Calculated properties

[DFT (r2SCAN)] Ni2Sb3As [Pm]: mean atoms-in-molecules (AIM) charge on Ni = -0.20 e, mean atoms-in-molecules (AIM) charge on Sb = 0.22 e, mean atoms-in-molecules (AIM) charge on As = -0.26 e
[DFT (r2SCAN)] tetragonal CoIr [P4/mmm, tetragonal]: ε′(633 nm) = -26, dielectric loss factor ε″ at 633 nm wavelength = 39
[DFT (r2SCAN)] tetragonal Rh2NiSb [I4/mmm, tetragonal]: d_NN(Rh–Ni) = 2.68 Å, d_NN(Rh–Sb) = 2.68 Å
[r2SCAN+rVV10] C20H18N4 [P-1]: ⟨V_Bader⟩(C) = 10.2 Å3, ⟨V_Bader⟩(H) = 6.3 Å3, ⟨V_Bader⟩(N) = 16.1 Å3
[DFT (r2SCAN)] tetragonal Ti2NbGe2 [P4/mbm, tetragonal]: shortest Ge–Ge bond length = 2.52 Å, d_NN(Ti–Ge) = 2.58 Å, d_NN(Nb–Ge) = 2.67 Å
[DFT (r2SCAN)] tetragonal Co3Rh4 [I4/mmm, tetragonal]: μ_0M_s = 1.29 T, spin polarization ratio at the Fermi level = -51 %
[r2SCAN with spin–orbit coupling] VO(PO4) [P21/c]: valence-band spin-splitting energy = 0.00 meV, valence-band spin-splitting constant = 0.00 eV Å, conduction band spin-splitting energy = 0.00 meV, conduction band spin splitting parameter α_c = 0.00 eV Å
[DFT (r2SCAN)] orthorhombic ScAgAlSn [Pmmm, orthorhombic] (remark: metallic, and in good metals electrons carry most of the heat): κ_el at 300 K from the Wiedemann–Franz relation = 65 W/mK, Pugh's ratio B/G = 1.82, v_l = 4.83 km/s, v_t = 2.72 km/s, mean sound velocity v_m = 3.03 km/s, Debye temperature = 336 K, amorphous limit of the lattice thermal conductivity = 0.79 W/mK
[r2SCAN+U] monoclinic YCu3V4O12 [C2/m, monoclinic]: logarithmic volume derivative of the magnetic moment = 0.82, bulk modulus B = 232 GPa
[DFT (r2SCAN)] tetragonal Sc5Ru4Zn [P4/mmm, tetragonal] (remark: metallic, and in good metals electrons carry most of the heat): Pugh's ratio B/G = 2.39, v_l = 5.36 km/s, v_t = 2.78 km/s, mean sound velocity v_m = 3.11 km/s, Debye temperature = 362 K, amorphous limit of the lattice thermal conductivity = 0.93 W/mK
[r2SCAN shifted to the HSE06 gap] rhombohedral LiBa3SbO6 [R-3c, rhombohedral]: long-wavelength refractive index = 1.89, optical dielectric constant = 3.56, RI at 589 nm = 1.92, birefringence Δn at long wavelengths = 0.004, birefringence at 589 nm = 0.005, Abbe value = 41
[r2SCAN+rVV10] triclinic C20H32Cl2MnN4O12 [P-1, triclinic]: main component V_zz of the EFG tensor at Mn = 2.55 ×10²¹ V/m², EFG asymmetry (Mn) = 0.74, absolute value of eQV_zz/h at the manganese nucleus = 20.4 MHz, highest NQR transition frequency for Mn = 5.63 MHz, main component V_zz of the EFG tensor at Cl = -1.86 ×10²¹ V/m², EFG asymmetry (Cl) = 0.56
[DFT (r2SCAN)] tetragonal Zr3Se [I-4, tetragonal]: bulk modulus K = 117 GPa
[r2SCAN+U+rVV10] K5TiCl8 [Cmmm]: mean atoms-in-molecules (AIM) charge on K = 0.86 e, mean atoms-in-molecules (AIM) charge on Ti = 1.94 e, mean atoms-in-molecules (AIM) charge on Cl = -0.78 e
[hybrid DFT (HSE06)] cubic FeTe2 [Pa-3, cubic]: calculated band-gap energy = 0.00 eV [experiment: FeTe2 (Pnnm): band gap = 0.92 eV (thermal gap)]
[DFT (r2SCAN)] orthorhombic Ca4CuAl3 [Pmm2, orthorhombic]: position of the reflectivity dip = 530 nm, reflectance R(λ_dip) = 55 %
[DFT (r2SCAN)] RuPtCuSi [F-43m]: 4d-projected electron count per Ru site in the occupied bands = 7.6, centroid of the occupied Ru 4d PDOS (E_F = 0) = -2.60 eV, 5d-projected electron count per Pt site in the occupied bands = 9.0, centroid of the occupied Pt 5d PDOS (E_F = 0) = -4.45 eV, 3d-projected electron count per Cu site in the occupied bands = 9.7, centroid of the occupied Cu 3d PDOS (E_F = 0) = -2.80 eV
[DFT (r2SCAN)] tetragonal Mg2InTaN4 [I-42m, tetragonal]: hole effective mass in the ab plane = 1.3 m_0, hole eff. mass (c direction) = 39 m_0
[r2SCAN+U] cubic Fr2TlCrF6 [Fm-3m, cubic]: μ_0M_s = 0.18 T
[r2SCAN+U] trigonal AgNiAuF6 [P-31c, trigonal]: absolute value of the spin moment μ_S at the Ni site (SOC included) = 1.75 Bohr magnetons, absolute value of the spin moment μ_S at the Au site (SOC included) = 0.90 Bohr magnetons, absolute value of the spin moment μ_S at the F site (SOC included) = 0.15 Bohr magnetons
[DFT (r2SCAN)] alpha-Th2Fe7: electronic density of states N(E_F) with SO coupling = 0.76 per eV per atom
[r2SCAN+U] triclinic Mn3Cr3Ti2O16 [P1, triclinic]: T_Curie = 61 K, mean-field estimate of the ordering temperature = 184 K, θ_CW = 160 K, magnon energy bandwidth = 68 meV
[DFT (r2SCAN)] tetragonal HfZnGe [I4/mmm, tetragonal]: ρλ figure of merit along the worst transport axis = 28.6 ×10⁻¹⁶ Ω m²
[r2SCAN+rVV10] monoclinic Ca3Pd2Sb4 [C2/m, monoclinic]: ε′(633 nm) = -2.0, dielectric loss factor ε″ at 633 nm wavelength = 17